Computed values

[r²SCAN+D3(BJ)] hexagonal O11SrTa4 [P6_322], substitutional Y on the Ta site (YTa) (site 1 of 2), 1/8 substitution: net spin moment of the cell = 2 μB, largest spin moment on one atom = 0.667 μB
[PBEsol] germanium (Ge), Bi on a lattice site (BiGe), 1/32 substitution: density of states within about 0.4 eV of the Fermi level = 0.189 states/eV per atom
[r2SCAN] In5As2Sb3 [Cm], (010) surface, 4.5 Å film: calculated band gap = 1.49 eV; vs measured: bulk InAs0.4Sb0.6 (alloy, F-43m): optical gap = 0.1 eV (298 K, approximate composition of gap minimum; may be raised by Moss-Burstein shift, optical absorption)
[r2SCAN] tetragonal Cs6KNaS4 [I-42m]: mean electron effective mass = 0.37 m_e
[GW (G0W0 from r²SCAN)] TiSnS4 [P2221], neutral S-on-Sn antisite, 24-atom cell: calculated widest gap near the Fermi level = 1.924 eV, calculated gap between filled and empty levels = 1.924 eV
[LDA] cubic GeLiLuNi [F-43m]: calculated smallest direct gap = 1.023 eV
[HSE06+D3] monoclinic gallium monochloride (GaCl) [C2/m]: calculated band gap = 1.33 eV
[r2SCAN] BiAs2S4 [P1], Te substituting for As (site 4 of 4), 1 in 8: substitution energy = 0.75 eV
[r²SCANh] monoclinic Lu2NbO8V [C2]: calculated band gap = 3.87 eV
[HSE12] monoclinic Ca2MgO6Ru [C2/m]: largest spin moment on one atom = 1.269 μB
[r2SCAN] MgCd3Hf4Pt6 [Pm]: volume = 19.0 Å³/atom
[r²SCAN+D3(BJ)] stannite Cu2HgSe4Sn [I-42m], substitutional B on the Sn site (BSn), 1/4 substitution (remark: doubtful: it includes the strain energy of another functional's geometry): substitution energy = 1.26 eV
[r²SCAN+rVV10+SOC] CaGeTe2 [R-3m], P substituting for Te, 1 in 14: substitution energy = 1.30 eV
[MACE-MPA-0 (machine-learned potential)] tetragonal Mo2PdV3 [P4/mmm], neutral Pd-site vacancy (v_Pd), 24-atom supercell, referenced to the pure elements: formation energy = 2.52 eV
[BEEF-vdW] Pt7Ni4 [P-1], (100) surface, 9.1 Å film: calculated band gap = 0.00 eV
[HISS] tetragonal GaLa5Se4(100) slab [I4/m], 14.4 Å slab: density of states within about 0.2 eV of the Fermi level = 0.352 states/eV per atom
[r2SCAN] rhombohedral Pt2RhSc4Zn(10-10) slab [R-3m], 4.0 Å slab: mean distance to the nearest neighbour = 2.589 Å, distance between the film's outermost nuclei = 3.547 Å, shortest distance between two atoms = 2.475 Å
[PBEsol] L12 NbRu3, substitutional Zr on the Nb site (ZrNb), 11.1% Zr doping: density of states within about 0.4 eV of the Fermi level = 1.116 states/eV per atom
[PET-OMAD-S (machine-learned potential)] antifluorite magnesium germanide, substitutional Lu on the Mg site (LuMg), 1/32 substitution: substitution energy = -0.39 eV
[r2SCAN] Ca2MgPAs [Cmc21], (110) surface, 12.2 Å film: electron affinity = 1.99 eV
[PBEsol] Al4BaPt4, (101) thin film, film thickness ~8 Å, plane indexed on the ordered lattice, In replacing the outermost Al atoms: work function = 4.30 eV
[rVV10] Li2TeI6 [R-3]: bulk modulus = 17 GPa
[HSE06] monoclinic Pt2SSe7Sn2 [Cm], 2D form, 1L nanosheet (remark: doubtful: it includes the strain energy of another functional's geometry): formation energy = -0.46 eV/atom
[r2SCAN] monoclinic Ge2IrSr [C2/c]: density of states within about 0.4 eV of the Fermi level = 0.442 states/eV per atom